{"formula": "ordered Hf0.5Zr0.5C", "sg": "P4/mmm", "xc": "GGA-PBE", "density of states N(E) averaged over approximately EF ± 0.2 eV [states/eV per atom]": 0.140, "shear modulus (VRH average) [GPa]": 171.9, "VRH Young's modulus [GPa]": 413.3, "second-order elastic constant C11 [GPa]": 455.2, "second-order elastic constant C12 [GPa]": 134.0, "second-order elastic constant C13 [GPa]": 104.4}
{"formula": "SnPbGe2", "sg": "R3m", "case": "+1% [0001] uniaxial strain, lateral dimensions fixed", "xc": "GGA-PBEsol", "density of states N(E) averaged over approximately EF ± 0.2 eV [states/eV per atom]": 0.140}
{"formula": "cubic zirconium mononitride", "xc": "LDA (VWN)", "density of states N(E) averaged over approximately EF ± 0.2 eV [states/eV per atom]": 0.327}
{"formula": "Ta2SiGe", "sg": "Immm", "xc": "vdW-DF-cx", "density of states N(E) averaged over approximately EF ± 0.2 eV [states/eV per atom]": 0.467, "average Fermi velocity [10⁵ m/s]": 6.810}
{"formula": "D03-ordered triiron aluminide", "case": "under 5 GPa", "xc": "GGA-PBEsol", "density of states N(E) averaged over approximately EF ± 0.2 eV [states/eV per atom]": 0.900, "average Fermi velocity [10⁵ m/s]": 2.327, "spin polarisation near the Fermi level [%]": -24.17, "maximum local spin moment [μ_B]": 2.294, "observed": "Fe3Al (D03, Fm-3m) at ambient pressure: ordered moment 1.46 μB (for Fe, Fe1 site)"}
{"formula": "CrTa", "sg": "Cmmm", "case": "same cell size and shape as GaTa", "xc": "GGA-PBE", "density of states N(E) averaged over approximately EF ± 0.2 eV [states/eV per atom]": 1.126, "average Fermi velocity [10⁵ m/s]": 4.023, "maximum local spin moment [μ_B]": 0.000}
{"formula": "rock-salt tantalum monocarbide", "sg": "Fm-3m", "xc": "WC", "density of states N(E) averaged over approximately EF ± 0.2 eV [states/eV per atom]": 0.311, "average Fermi velocity [10⁵ m/s]": 9.718, "shear modulus (VRH average) [GPa]": 227.1, "VRH Young's modulus [GPa]": 558.1, "second-order elastic constant C11 [GPa]": 768.1, "second-order elastic constant C12 [GPa]": 130.5, "observed": "shear modulus 221 GPa, Young's modulus 560 GPa, C11 550 GPa (B1, single crystal, neutron data), C12 150 GPa (B1, single crystal, neutron data)"}
{"formula": "HfNbO4", "sg": "P-4m2", "case": "same cell size and shape as HfTiO4", "xc": "MS2", "density of states N(E) averaged over approximately EF ± 0.2 eV [states/eV per atom]": 0.694}